formula & case & functional & remark & result \\
\hline
amorphous InGaZnO$_{4}$ slab bearing 6.9 OH per square nanometer of surface & band of the O-H stretch of OH bonded to two Zn (one mode per cell) at the reacting site before the step O-H* + SiH3(NiPr2) → O-SiH3* + HNiPr2, slab model with a cell area of 1.2 nm² & rev-vdW-DF2 & one small patch, and a learned potential made the glass & mean length of the stretching bonds 0.982 Å \\
amorphous Si$_{3}$N$_{4}$ surface carrying 4.3 × 10¹⁴ NH$_{2}$/cm² and 4.3 × 10¹⁴ NH/cm² & band of the Si-N stretch of NH2 bonded to Si (mixed with the motion of the slab's own bonds; the higher in wavenumber of 2 such; one mode per cell) at the reacting site after the step N-H* + HfCl4 → N-HfCl3* + HCl, slab model with a cell area of 1.2 nm² & rev-vdW-DF2 & one small patch, and a learned potential made the glass; the product may have lower forms & mean length of the stretching bonds 1.704 Å \\
(101)-oriented alpha-cristobalite SiO$_{2}$ with 4.9 Q3 Si-OH surface sites per nm² & band of the symmetric Si-C stretch of CH3 bonded to Si (mixed with the symmetric Si-O stretch of O bonded to two Si; one mode per cell) at the reacting site before the step O-SiMe3* + InMe3 → O-InMe2* + SiMe4 (earlier: SiMe3(NMe2) binds at O-H and loses NMe2 as HNMe2), slab model with a cell area of 1.6 nm² & r2SCAN+rVV10 & - & mean length of the stretching bonds 1.860 Å; Cartesian force constant between the bond's two atoms (along the bond) 15.3 eV/Å² \\
uncovered (110) face of molybdenum & band of the antisymmetric C-H stretch of CH3 bonded to three Mo (the lower in wavenumber of 2 such; one mode per cell) at the reacting site before the step Me* + H* → CH4 (earlier: CH4 dissociates at a bond to H), slab model with a cell area of 1.1 nm² & PBEsol & - & mean length of the stretching bonds 1.136 Å \\
bare Co(0001) & band of the symmetric Co-O stretch of O bonded to three Co and Mo (mixed with the Mo-O stretch of O bonded to three Co and Mo; one mode per cell) at the reacting site after the step MoOCl4 → MoOCl3* + Cl*, 0.8 nm² cell & rev-vdW-DF2 & the product may have lower forms & mean length of the stretching bonds 2.158 Å \\
Si(001)-(2×1) surface terminated with hydrogen except at the reaction site & band of the Ge-H stretch of GeH bonded to Ge and two Si (one mode per cell) at the reacting site before the step Br* + H* → HBr(g) (at the two atoms of one dimer (Ge-Br and Ge-H)), slab model with a cell area of 2.4 nm² & PBEsol & - & mean length of the stretching bonds 1.544 Å \\
hydroxylated ($\bar{1}$11) face of monoclinic-phase ZrO$_{2}$ with bridge-bonded OH at an areal density of 4.5 nm⁻² & band of the O-H stretch of hydrogen-bonded OH bonded to two Zr (one mode per cell) at the reacting site before the step O-HfCl3* + H2O → O-HfCl2(OH)* + HCl (earlier: HfCl4 binds at O-H and loses Cl as HCl), slab model with a cell area of 1.3 nm² & rev-vdW-DF2 & - & mean length of the stretching bonds 0.981 Å \\
uncovered (0001) face of ruthenium & band of the C-H stretch of CH2 bonded to C and three Ru (the lower in wavenumber of 2 such; one mode per cell) at the reacting site after the step ZnEt* → Zn* + Et* (earlier: ZnEt2 dissociates at its bond to Et), slab model with a cell area of 1.0 nm² & PBEsol & the product may have lower forms & mean length of the stretching bonds 1.183 Å \\
uncovered (111) face of iridium & band of the Ir-H stretch of IrH bonded to 9 Ir and Si (one mode per cell) at the reacting site after the step SiH3* → SiH2* + H* (earlier: SiH4 dissociates at its bond to H), slab model with a cell area of 1.0 nm² & r2SCAN+rVV10 & one H had left the Si atom beforehand, which the equation doesn't show; the product may have lower forms & mean length of the stretching bonds 1.603 Å; Cartesian force constant between the bond's two atoms (along the bond) 14.9 eV/Å² \\
m-HfO$_{2}$(001), aminated, with bridging NH$_{2}$ and bridging OH densities of 3.8 and 3.8 per nm² respectively & band of the antisymmetric C-H stretch of CH3 bonded to Si (6 modes per cell) at the reacting site after the step N-H* + SiMe3(NMe2) → N-SiMe3* + HNMe2, slab model with a cell area of 1.1 nm² & PBEsol & the product may have lower forms & mean length of the stretching bonds 1.104 Å \\
TiN(111) capped by a complete O layer occupying the sites the next N layer would take, one O in three bearing H & band of the antisymmetric Mo-O stretch of O bonded to Mo (one mode per cell) at the reacting site after the step O-H* + MoO2Cl2 → O-MoO2Cl* + HCl, slab model with a cell area of 0.9 nm² & rev-vdW-DF2 & an idealized termination; the product may have lower forms & mean length of the stretching bonds 1.715 Å \\
H–Ge(100)(2×1) with one Ge–H bond per dimer atom & band of the C-H stretch of CH2 bonded to C and N (the lower in wavenumber of 2 such; one mode per cell) at the reacting site after the step Ge-H* + Hf(NEtMe)4 → Ge-NEtMe* + HfH(NEtMe)3, slab model with a cell area of 1.3 nm² & r2SCAN+rVV10 & the product may have lower forms & mean length of the stretching bonds 1.107 Å; Cartesian force constant between the bond's two atoms (along the bond) 25.7 eV/Å² \\